DFT results

r²SCAN gives a Ga atom (bonded to 5 O; to 4 O without the defect; 3.32 Å from the defect) at an O vacancy (charge 0; the missing O was bonded to 2 In and 1 Zn; nearest metals Zn at 1.6 Å, In at 1.9 Å, In at 1.9 Å, Ga at 3.3 Å and Zn at 3.6 Å) in amorphous InGaZnO4 (cooled at 3 K/ps) (remark: not checked against measurements; a learned potential made the glass; with the core hole its sign may differ) an initial-state contribution to the Ga 1s binding energy shift from the average over Ga atoms in the defect-free film of 0.04 eV and a Ga 1s binding energy shift in the initial-state approximation, relative to the same atom without the defect of 0.04 eV.